oxygen-deficient Al-doped rutile TiO2 (2 Ti-site Al and 1 O vacancy in 16 f.u.), lowest arrangement found, (101) film at -2% biaxial strain, space group P1, the ideal rutile cell's axes / PBEsol (remark: not checked against measurements; the rutile cell can't hold a distortion that may lower it; for one orientation of the dopants) / lattice parameter a 4.533 Å / cell parameter along the b axis 4.488 Å / c 2.948 Å / V/Z 29.97 Å³ / greatest deviation of any interaxial angle from 90° 1.8 °
freestanding ZrO2 membrane with (101) faces and 3 cation layers, derived from the centrosymmetric Pbcn polymorph, indexed on a 5.0 × 5.6 × 5.2 Å cell, bare / r2SCAN+rVV10 (remark: not checked against measurements; the Pbcn crystal isn't quite a minimum; the film left that phase as it relaxed, and what it became depends on the search) / interlayer spacing between cation layers 1 and 2 (numbered from the surface with the higher vacuum level) 2.238 Å / interlayer spacing between cation layers 2 and 3 (numbered from the surface with the higher vacuum level) 1.188 Å
methyl-terminated amorphous SiO2 with residual OH (2.8 Si-CH3 and 1.4 OH per nm²), a model of SiOCH, reaction O-H* + MoO2Cl2 → O-MoO2Cl* + HCl at a full inhibitor layer of butylphosphonic acid (bound by BuPO3H2 + OH* → PC4H10O3* + H2O; 0.7 per nm²), 1.45 nm² cell / r2SCAN+rVV10 (remark: an unconfirmed saddle; one patch of a glass that a learned potential made; the slab may have a lower form) / q_Bader of the reacting O atom at the transition state -1.43 e / q_Bader of the reacting H atom at the transition state 0.50 e / q_Bader of the reacting Mo atom at the transition state 2.55 e / q_Bader of the reacting Cl atom at the transition state -0.51 e
isolated V atom on unsupported graphene with a tetravacancy centred on one C site, its three neighbours also missing / r2SCAN+rVV10 (remark: not checked against measurements; the atom falls into the opening, which then holds it; leaving the opening costs more) / out-of-plane migration barrier through the layer from the landing site 0.00 eV